When CoNi₂Ga₃ (P4/mmm) is calculated with PBEsol, the incompressibility is 184 GPa.

We ran MACE-MPA-0 (machine-learned potential) on BeIn₅O₈ (F4̄3m) and found that its incompressibility is 115 GPa.

When Mg2AgAlTe4 (I-42m) is calculated with vdW-DF-cx, the incompressibility is 42 GPa.

When NiWSb₂ (P6₃/mmc) is calculated with r2SCAN, the incompressibility is 138 GPa.

When Ag₂HfCl₆ (R3̄) is calculated with r²SCAN+D3(BJ), the incompressibility is 24 GPa.

When Mg₃Zn₄Te₇ (Cm) is calculated with PBEsol, the incompressibility is 43 GPa.

When BaPbI (R3̄m) is calculated with vdW-DF3-opt1, the incompressibility is 19 GPa.

We ran HSEsol on Sc₂OsCu (P4/mmm) and found that its incompressibility is 119 GPa.

When Pb₅Se₅Te (C2/m) is calculated with GFN1-xTB (tight binding), the incompressibility is 64 GPa.

We ran SevenNet-0+D3(BJ) (machine-learned potential) on HfPtO₄ (C2/m) and found that its incompressibility is 55 GPa.

When Cr₂Ni₂AgAu₃ (Fmmm) is calculated with MACE-MPA-0 (machine-learned potential), the incompressibility is 135 GPa.

When V2Ta4C3N3 (P3m1) (on the lattice of V2W4C3N3) is calculated with PBEsol, the incompressibility is 403 GPa.

We ran PET-OMat-S (machine-learned potential) on Fe3Co3PdNi5 (Pmm2) and found that its incompressibility is 162 GPa.

When ZnIn₂GeAs₄ (I4̄2m) is calculated with PBEsol, the incompressibility is 61 GPa.

We ran PBEsol on Ba₂IrPdO₆ (Fm3̄m) (on the lattice of Ba2IrNiO6) (remark: doubtful: the cells may be in different spin or electronic states, so their differences needn't come from the stated change) and found that its incompressibility is 185 GPa.

We ran PBEsol on AlGeTaO₆ (P4₂nm) and found that its incompressibility is 232 GPa.

We ran r2SCAN on PbSbAsO₆ (P312) (on the lattice of BaSbAsO6) and found that its incompressibility is 86 GPa.

When TiMoPbC (P6₃mc) is calculated with PBEsol, the incompressibility is 136 GPa.

We ran PBEsol on Ti₃TaMn₄ (Fmmm) and found that its incompressibility is 214 GPa.

When Rh₇Zn (Fm3̄m) is calculated with PET-OMat-S (machine-learned potential), the incompressibility is 227 GPa.

When CO₂ (P4₂/mnm) is calculated with r²SCAN+D3(BJ), the incompressibility is 9 GPa. When CO2 (I, Pa-3) is measured, the bulk modulus is 6.1 GPa.

We ran r²SCAN+D3(BJ) on HfSeHBr (R3m) and found that its incompressibility is 44 GPa.

When Cd₂GaBiO₆ (R3) (on the lattice of Mg2GaBiO6) is calculated with MACE-MPA-0 (machine-learned potential), the incompressibility is 242 GPa.

When Mg₂Y₃Tl (P3̄m1) is calculated with r2SCAN, the incompressibility is 51 GPa.